Simulation summary

Calculations on W5Ta2Mo2 (Immm) with OFR2 (remark: doubtful: it includes the strain energy of another functional's geometry) yield a formation energy of -0.11 eV per atom.
Calculations on cubic In₃Se₄ (P4̄3m) with mBEEF (remark: doubtful: it includes the strain energy of another functional's geometry) yield a formation energy of -0.48 eV per atom.
Calculations on tetragonal AgBiNi₆ (P4/mmm) with HSE06 (remark: doubtful) yield a formation energy of 0.15 eV per atom.
Calculations on monoclinic Cu₂HfS₂Se (C2/m) with vdW-DF3-opt2 (remark: doubtful: it includes the strain energy of another functional's geometry) yield a formation energy of -0.89 eV per atom.